Simulation summary

DFT-r2SCAN run on KTlZrF6 (P-31c) finished: mean electron effective mass = 0.97 electron masses
r²SCAN+U run on CrUF6 (C2/m) finished: mean electron effective mass = 3.00 electron masses
DFT-r2SCAN run on vaterite-type YBO3 (C2/c) finished: mean electron effective mass = 1.80 electron masses
r²SCAN+rVV10 run on monoclinic Na3YCl6 finished: mean electron effective mass = 8.50 electron masses
r²SCAN+rVV10 run on C12H10Br2FeN2O6 (P2_1/c) finished: mean electron effective mass = 7.20 electron masses
DFT-r2SCAN run on Rb3LaV2O8 (P2_1/m) finished: mean electron effective mass = 14.00 electron masses
DFT-r2SCAN run on Y2OSeF2 (P63/m) finished: mean electron effective mass = 3.10 electron masses
DFT-r2SCAN run on BiCrPoO6 (P-31c) finished: mean electron effective mass = 1.70 electron masses
DFT-r2SCAN run on Li2CuHgF8 (C2/m) finished: mean electron effective mass = 10.00 electron masses
DFT-r2SCAN run on Tm2S3 (Pnma) finished: mean electron effective mass = 0.45 electron masses
DFT-r2SCAN run on Li2HfZrPt2Ga2 (P-4m2) finished: mean electron effective mass = 1.70 electron masses
r²SCAN+U run on MnIn(BO3)2 (P-1) finished: mean electron effective mass = 8.60 electron masses